First-principles data

compound, method, average band velocity magnitude at EF [10⁵ m/s]
Ag, r²SCAN, 14.65